{"compound": "boundary diffusion of P in hcp Ru along the (10-11)[1-210] symmetric tilt boundary", "method": "r²SCAN", "remark": "this method missed its lab check", "migration barrier of the pair of substitutional P and a vacancy on Ru sites (along [1-210]) [eV]": 2.08, "migration barrier of the pair of substitutional P and a vacancy on Ru sites (along [10-1-2]) [eV]": 2.45, "migration barrier of the P interstitial or interstitialcy (along [1-210]) [eV]": 1.34, "migration barrier of the P interstitial or interstitialcy (along [10-1-2]) [eV]": 2.60}